Simulation summary

r2SCAN+U predicts that La3Ti4O12 (space group Amm2) has a Bader volume averaged over La sites of 17.3 Å³, a Bader volume averaged over Ti sites of 6.9 Å³ and a Bader volume averaged over O sites of 12.9 Å³. r2SCAN+rVV10 gives CsIn5Br6 (cesium indium bromide) (space group No. 12) a Bader volume averaged over Cs sites of 39.3 Å³, a Bader volume averaged over In sites of 31.6 Å³ and a Bader volume averaged over Br sites of 39.1 Å³. r²SCAN gives VMn2Fe5 (space group I4/mmm) a Bader volume averaged over V sites of 10.2 Å³, a Bader volume averaged over Mn sites of 12.3 Å³ and a Bader volume averaged over Fe sites of 12.8 Å³. r2SCAN+U predicts that MnScWO6 (manganese scandium tungsten oxide) (space group No. 102) has a Bader volume averaged over Mn sites of 7.8 Å³, a Bader volume averaged over Sc sites of 8.3 Å³, a Bader volume averaged over W sites of 8.6 Å³ and a Bader volume averaged over O sites of 12.8 Å³. r²SCAN gives intermetallic Ba2Au5In3 (space group No. 115) a Bader volume averaged over Ba sites of 27.1 Å³, a Bader volume averaged over Au sites of 26.2 Å³ and a Bader volume averaged over In sites of 25.5 Å³. r2SCAN+U gives Na2SrV3O9 (sodium strontium vanadium oxide) (space group No. 14) a Bader volume averaged over Na sites of 9.1 Å³, a Bader volume averaged over Sr sites of 15.7 Å³, a Bader volume averaged over V sites of 7.5 Å³ and a Bader volume averaged over O sites of 16.1 Å³. r²SCAN predicts that intermetallic Ta2Ni5 (space group No. 72) has a Bader volume averaged over Ta sites of 13.3 Å³ and a Bader volume averaged over Ni sites of 12.1 Å³. r²SCAN gives intermetallic Ag6Al5 (space group No. 2) a Bader volume averaged over Ag sites of 19.7 Å³ and a Bader volume averaged over Al sites of 12.5 Å³. r2SCAN+rVV10 predicts that BaLa5Te6 (space group C2/m) has a Bader volume averaged over Ba sites of 27.4 Å³, a Bader volume averaged over La sites of 25.2 Å³ and a Bader volume averaged over Te sites of 44.3 Å³. r2SCAN+rVV10 gives Y6Bi3SbSe2 (space group No. 12) a Bader volume averaged over Y sites of 16.9 Å³, a Bader volume averaged over Bi sites of 42.6 Å³, a Bader volume averaged over Sb sites of 41.7 Å³ and a Bader volume averaged over Se sites of 34.4 Å³. r2SCAN+rVV10 predicts that Na2MnHf2Te6 (sodium manganese hafnium telluride) (space group No. 12) has a Bader volume averaged over Na sites of 10.0 Å³, a Bader volume averaged over Mn sites of 14.0 Å³, a Bader volume averaged over Hf sites of 14.9 Å³ and a Bader volume averaged over Te sites of 44.1 Å³. r²SCAN gives intermetallic PaPt6In (space group No. 123) a Bader volume averaged over Pa sites of 16.1 Å³, a Bader volume averaged over Pt sites of 17.8 Å³ and a Bader volume averaged over In sites of 13.7 Å³.